Calculated properties

We ran DFT-r2SCAN on NdRh6Ge4 (P-6m2) (at 16 GPa) and found that its volume strain ε_V is -6.746 %. We ran DFT-r2SCAN on the Hf-V-Mo-W compound HfV₈Mo₂W (P3m1) (at p = 10 GPa) and found that its volume strain ε_V is -4.226 %.